First-principles data

Task: estimate the RPBE//r²SCAN+rVV10 result for the reaction Hf(NH3)* + NH3(g) → Hf(NH3)2* at a top Hf atom (originally bonded to 5 F and 1 O) on amorphous HfO2 with 6.7 F per nm² (1.19 nm² cell) (remark: not checked against measurements; a state may be metastable; one patch of a glass that a learned potential made; the surface is metastable, as it has a lower form).
Answer: reaction energy of ligand uptake -0.91 eV

Q: What does RPBE//r²SCAN+rVV10 give for the reaction GaI2* + F* + SiI4(g) → GaI3* + SiFI3(g) at a top Ga atom (originally bonded to 5 F) on GaF3(01-12) at its fivefold site (2.01 nm² cell) (remark: not checked against measurements; a state may be metastable)?
A: The reaction energy of ligand uptake is -0.91 eV.

Q: What does r²SCAN+rVV10 give for the reaction Al(acac)* + F* + Sn(acac)2(g) → Al(acac)2* + SnF(acac)(g) at the added Al atom (originally bonded to 5 F) on defective α-AlF3(01-12) surface with one AlF3 added as an ad-unit (1.92 nm² surface cell) (remark: not checked against measurements; a state may be metastable)?
A: The reaction energy of ligand uptake is -0.80 eV.

Task: estimate the rev-vdW-DF2//r²SCAN+rVV10 result for the reaction Al* + F* + Hacac(g) → Al(acac)* + HF(g) at a top Al atom (originally bonded to 4 F and 2 O) on AlOF in amorphous form (rebuilt surface geometry, in-plane cell area 1.39 nm²) (remark: not checked against measurements; one site of one small amorphous model).
Answer: reaction energy of ligand uptake -0.87 eV

Task: estimate the rev-vdW-DF2//r²SCAN+rVV10 result for the reaction Sc(acac)2* + F* + Hacac(g) → Sc(acac)3* + HF(g) at a top Sc atom (originally bonded to 6 F) on six-coordinated surface site of ScF3(100) (1.62 nm² surface cell) (remark: not checked against measurements; a state may be metastable; crowded by its periodic images).
Answer: reaction energy of ligand uptake 1.32 eV

Q: What does HSE06-D3(BJ)//r²SCAN+rVV10 give for the reaction ZrCl* + F* + HCl(g) → ZrCl2* + HF(g) at the added Zr atom (originally bonded to 6 F) on β-ZrF4(100) with one added ZrF4 unit (1.54 nm² surface cell) (remark: not checked against measurements)?
A: The reaction energy of ligand uptake is 0.20 eV.

Task: estimate the r²SCAN+rVV10 result for the reaction Sn(hfac)* + F* + Hhfac(g) → Sn(hfac)2* + HF(g) at a top Sn atom (originally bonded to 5 O and 1 F) on fluorinated rutile SnO2 (110) facet with 9.3 × 10¹⁴ F atoms/cm² (1.29 nm² surface cell) (remark: not checked against measurements; a state may be metastable; crowded by its periodic images; sensitive to the slab's thickness).
Answer: reaction energy of ligand uptake 1.73 eV

Q: What does RPBE//r²SCAN+rVV10 give for the reaction Ti(hfac)2* + Hhfac(g) → Ti(hfac)3* + H* (on O) at a top Ti atom (originally bonded to 5 O) on bare (110) surface of rutile TiO2 (1.15 nm² surface cell) (remark: not checked against measurements; a state may be metastable; crowded by its periodic images; sensitive to the slab's thickness)?
A: The reaction energy of ligand uptake is 1.50 eV.